Simulation summary

When tetragonal potassium lanthanum hafnium oxide (KLaHf2O6) [P4/mmm] is calculated with MACE-MPA-0 (machine-learned potential), the incompressibility is 172 GPa.
We ran PBE0+SOC on hexagonal barium palladium sulfide (BaPdS3) [P63/mmc] and found that its theoretical direct band gap is 1.715 eV.